First-principles data

DFT-r2SCAN run on TiTaN2 in I4_1/amd, V_Ta–F complex, F coordinated by 6 N, 2 Ta and 1 Ti, one Ti atom moved onto a site of Ta, vacancy formation energy included, F referenced to F2 gas, removed Ta referenced to elemental Ta (remark: not checked against measurements; the real crystal is probably full of vacancies, unlike this ideal one) finished: solution energy without ZPE correction = -1.20 eV, solution energy E_sol including zero-point energy = -1.15 eV